Calculated properties

CaFe2O4-type BaLa2O4
functional: r²SCAN
strongest Raman line: 321 cm-1
strongest Raman line percent of area: 11
strongest Raman line efficiency: 61 ×10⁻⁹ per cm per sr
total Raman efficiency: 540 ×10⁻⁹ per cm per sr
mean electronic permittivity: 4.22

LaMoO4 (Cmcm, No. 63), at a temperature of 600 K
functional: r2SCAN+U
lattice thermal conductivity: 2.7 W/(m K)
isotopically pure lattice thermal conductivity: 2.7 W/(m K)
lattice thermal conductivity in 100 nm grains: 2.3 W/(m K)
lattice thermal diffusivity: 1.1 mm²/s
isochoric heat capacity: 2.53 MJ/(m³ K)
heat capacity weighted anharmonic linewidth percent of frequency: 7.3

Sr3SF3 (R-3)
functional: r²SCAN
static permittivity: 9.7

AlGeSe3 (P-31m, No. 162), at a temperature of 600 K
functional: r2SCAN+rVV10
lattice thermal conductivity (a): 4.3 W/(m K)
lattice thermal conductivity (b): 4.3 W/(m K)
lattice thermal conductivity (c): 0.81 W/(m K)